First-principles data

A Si atom (in a molecule with no bond to the surface; bonded to 2 N and 2 C) of intact adsorbed SiMe2(NMe2)2 on hydroxyl-terminated α-Al2O3(0001) at a bridging OH coverage of 15.3 nm⁻² (adsorbed at an areal density of 0.73/nm²) was studied in PBEsol ΔSCF on r²SCAN+rVV10 geometries (remark: its lab check passed, but had no case like this), where its Si 2p3/2 core ionization energy (relative to the vacuum level of the surface with no adsorbate, calibrated using one experimental peak) equals 105.51 eV.